Simulation summary

Mn13Si2I24 (P-3)
functional: r²SCAN+U+rVV10
volumetric mass density: 4.91 g/cm3
E_compound − E_competing phases: 142 meV/atom

Mg2Cu3SbO6 (P6322), nonmagnetic calculation
functional: r²SCAN
volumetric mass density: 5.35 g/cm3
atomization energy per atom: 4.58 eV/atom

Zn2CuNi (P4/mmm)
functional: r²SCAN
volumetric mass density: 8.73 g/cm3
E_compound − E_competing phases: 9 meV/atom
atomization energy per atom: 3.05 eV/atom
N(EF): 0.40 per eV per atom

HfTa2Co2CuInSn2 (P3m1)
functional: r²SCAN
volumetric mass density: 11.04 g/cm3
atomization energy per atom: 5.16 eV/atom